DFT results

DSH run on rhombohedral In2Al3P4Sb [R3m, no. 160], (11-20) in-plane biaxial strain of +2% finished: calculated band gap = 0.96 eV
SCAN+rVV10 run on orthorhombic AuCu3 [Pmmm, no. 47] finished: density of states within about 0.2 eV of the Fermi level = 0.277 states/eV per atom, mean Fermi velocity = 9.713 10⁵ m/s